Computed values

Q: What does PBE give for rock-salt YN (Fm-3m)?
A: The compression modulus is 159 GPa.

Task: estimate the SevenNet-l3i5 (machine-learned potential) result for PtNi3GeSi3 (Pm).
Answer: compression modulus 156 GPa

Q: What does SevenNet-l3i5 (machine-learned potential) give for TiVSiGe (Pmm2) (remark: doubtful: it relaxed to a cell whose proportions differ from the given one's by over 8%)?
A: The compression modulus is 153 GPa.

Task: estimate the PET-MAD-S 1.6 (machine-learned potential) result for HfSi5N8 (I-4).
Answer: compression modulus 239 GPa

Task: estimate the PET-OMAD-S+D3(BJ) (machine-learned potential) result for ordered SnS1.25Se0.75 (Cm).
Answer: compression modulus 43 GPa

Q: What does PET-OMat-S (machine-learned potential) give for TaMoGeSi3 (P4mm)?
A: The compression modulus is 178 GPa.

Q: What does SevenNet-0 (machine-learned potential) give for ordered Ge0.5SiSn0.5C (P3m1)?
A: The compression modulus is 106 GPa.

Task: estimate the PET-OMAD-S (machine-learned potential) result for Sc2AsN (Cm).
Answer: compression modulus 92 GPa